Computed values

HSE06 predicts that tetragonal B5N2P2As (I-4m2, #119) (at a pressure of 7.5 GPa) has a calculated direct band gap of 1.022 eV.